First-principles data

According to r2SCAN on r2SCAN+rVV10 geometries, a surface Co atom (bonded to 9 Co, and to C of the adsorbate; level with the adsorbate-free surface's top heavy atom; one of 2 alike) beside reacted EtI (split into C2H5 (on Co) and I (on Co)) on pristine cobalt (0001) substrate (adsorption density 1.19 nm⁻²) (remark: other products may be lower) has a ground-state q_Bader(Co) of 0.10 e, a Q_Bader of Co (final state, incl. core-hole charge) of -0.02 e, a m_spin at the Co site (ground state) of 1.79 μB and a Co local magnetic moment (spin part, with core hole) of 0.47 μB.
At the r2SCAN on r2SCAN+rVV10 geometries level, a surface Co atom (bonded to 7 Si, and to Si of the adsorbate; 0.6 Å below the adsorbate-free surface's top heavy atom) beside intact adsorbed Si(OEt)4 on adsorbate-free (111) surface of CoSi2 with Si/Co/Si as its top three atomic layers (adsorption density 0.91 nm⁻²) shows a ground-state q_Bader(Co) of -1.32 e and a Q_Bader of Co (final state, incl. core-hole charge) of -1.02 e.